{"compound": "hydrogen interstitial in melt-quenched amorphous InGaZnO4 (270 K/ps)", "system": "Zn–H–Zn bridge in charge state 0, bonds of 1.71 and 1.85 Å, min. H···O separation 2.50 Å", "method": "r2SCAN meta-GGA", "remark": "a learned potential made the glass", "Bader charge of H [e]": -0.22}